Simulation summary

Within HSE06, the chlorine-on-oxygen substitutional defect in InGaZnO4 (amorphous, low density, 5.24 g/cm³) (remark: a learned potential made the glass; not checked against measurements; some of its traps are shallow in r2SCAN, and may ionise in a larger cell) is found to have a standard deviation over sites of the transition level (+1/-1) of 0.22 eV.